Formula, Space group, Theory, Result
Fr2NpCl6 (francium neptunium chloride), No. 225, r2SCAN+rVV10, E_f -2.37 eV/atom
Br10 O1 Ta2 Te4, No. 2, r2SCAN+rVV10, single-crystal elastic constant C45 0.1 GPa; single-crystal elastic constant C46 1.1 GPa; single-crystal elastic constant C56 -2.0 GPa
Sr2Pd3InSb4 (strontium palladium indium antimonide), No. 115, r2SCAN+rVV10, (ρλ)_max (worst transport axis) 52.6 ×10⁻¹⁶ Ω m²
Al1 As3 Si1, No. 62, DFT-r2SCAN, number of electrons in occupied 3p states per Al atom 1.9; number of electrons in occupied 3p states per Si atom 2.5; number of electrons in occupied 4s states per As atom 1.6; DOS-weighted average of E − E_VBM over occupied As 4s states -11.20 eV; number of electrons in occupied 4p states per As atom 3.6; DOS-weighted average of E − E_VBM over occupied As 4p states -3.63 eV